Calculated properties

HSE06 predicts that F on O's site in alpha-Al2O3 in R-3c (charge 0, spin 1/2, about C2 symmetry, nucleus: Al with 5 O at 1.82 to 2.02 Å, with the most spin, mean of 2 alike) (remark: this charge is never the stable one) has an aluminum-27 nuclear quadrupole coupling eQV_zz/h of -5.07 MHz, a quadrupolar asymmetry parameter ηQ of 0.28, an atomic spin population (Voronoi partitioning) of 0.212 electrons, an atomic s spin population ρs (PAW sphere) of 0.061 electrons, a p-orbital spin population in the atom's PAW sphere of 0.051 electrons and a d-projected spin magnetization within the atom's PAW sphere of 0.015 electrons.
DD-PBE0 on HSE06 geometries predicts that silicon incorporated on the nitrogen sublattice in 2H-aluminum nitride (charge 0, spin 1/2, about C1 symmetry, nucleus: Al with 3 N at 1.86 to 1.89 Å and 1 Si at 2.27 Å, 2.27 Å from the atom with the most spin) has an aluminum-27 nuclear quadrupole coupling eQV_zz/h of 6.10 MHz and an atomic spin population (Voronoi partitioning) of 0.121 electrons.